Q: What does PBEsol give for TaB2 [I41/amd]?
A: The resistivity times mean free path, ρλ (in the basal plane) is 5.838 10⁻¹⁶ Ω m², the resistivity times mean free path, ρλ (along c) is 6.586 10⁻¹⁶ Ω m², the Poisson's ratio (Hill average) is 0.224, the longitudinal speed of sound in a polycrystal is 7.011 km/s, the transverse speed of sound in a polycrystal is 4.182 km/s and the elastic Debye temperature is 662.0 K.
Measurements on TaB2 (P6/mmm) find a Debye temperature of 545 K.

Q: What does PBEsol give for tetragonal HfCuAg [I4mm] (on the lattice of HfAuAg)?
A: The resistivity times mean free path, ρλ (in the basal plane) is 17.61 10⁻¹⁶ Ω m² and the resistivity times mean free path, ρλ (along c) is 46.96 10⁻¹⁶ Ω m².

Q: What does r2SCAN give for tetragonal SiW [P4/nmm]?
A: The resistivity times mean free path, ρλ (in the basal plane) is 27.01 10⁻¹⁶ Ω m² and the resistivity times mean free path, ρλ (along c) is 26.16 10⁻¹⁶ Ω m².

Task: estimate the r2SCAN result for tetragonal RuCd$_{2}$ [I4/mcm].
Answer: resistivity times mean free path, ρλ (in the basal plane) 13.54 10⁻¹⁶ Ω m² and resistivity times mean free path, ρλ (along c) 6.690 10⁻¹⁶ Ω m²

Q: What does PBEsol give for trigonal SrAu$_{2}$AgZn$_{2}$ [P$\bar{3}$m1]?
A: The resistivity times mean free path, ρλ (in the basal plane) is 11.13 10⁻¹⁶ Ω m², the resistivity times mean free path, ρλ (along c) is 23.38 10⁻¹⁶ Ω m², the Poisson's ratio (Hill average) is 0.328, the longitudinal speed of sound in a polycrystal is 3.313 km/s, the transverse speed of sound in a polycrystal is 1.676 km/s and the elastic Debye temperature is 206.0 K.

Q: What does r2SCAN give for TiAl3-type Pd3In [I4/mmm]?
A: The resistivity times mean free path, ρλ (in the basal plane) is 12.70 10⁻¹⁶ Ω m² and the resistivity times mean free path, ρλ (along c) is 9.558 10⁻¹⁶ Ω m².

Q: What does r2SCAN give for tetragonal BeCu$_{2}$ [I4/mmm] (on the lattice of BeAu2)?
A: The resistivity times mean free path, ρλ (in the basal plane) is 8.328 10⁻¹⁶ Ω m² and the resistivity times mean free path, ρλ (along c) is 9.399 10⁻¹⁶ Ω m².

Task: estimate the PBEsol result for tetragonal TaSn [I4/mmm].
Answer: resistivity times mean free path, ρλ (in the basal plane) 10.35 10⁻¹⁶ Ω m² and resistivity times mean free path, ρλ (along c) 27.08 10⁻¹⁶ Ω m²

Q: What does PBEsol give for tetragonal SrCuGa$_{3}$ [I4mm]?
A: The resistivity times mean free path, ρλ (in the basal plane) is 10.65 10⁻¹⁶ Ω m², the resistivity times mean free path, ρλ (along c) is 14.87 10⁻¹⁶ Ω m², the Poisson's ratio (Hill average) is 0.267, the longitudinal speed of sound in a polycrystal is 4.285 km/s, the transverse speed of sound in a polycrystal is 2.417 km/s and the elastic Debye temperature is 299.1 K.

Q: What does r2SCAN give for rhombohedral SrAg$_{2}$Zn [R$\bar{3}$m]?
A: The resistivity times mean free path, ρλ (in the basal plane) is 10.20 10⁻¹⁶ Ω m² and the resistivity times mean free path, ρλ (along c) is 25.78 10⁻¹⁶ Ω m².

Q: What does PBEsol give for tetragonal TaRh [P4/nmm]?
A: The resistivity times mean free path, ρλ (in the basal plane) is 6.439 10⁻¹⁶ Ω m² and the resistivity times mean free path, ρλ (along c) is 14.40 10⁻¹⁶ Ω m².

Task: estimate the r2SCAN result for trigonal PtAl$_{3}$ [P$\bar{3}$m1] (on the lattice of CuAl3).
Answer: resistivity times mean free path, ρλ (in the basal plane) 9.199 10⁻¹⁶ Ω m² and resistivity times mean free path, ρλ (along c) 6.750 10⁻¹⁶ Ω m²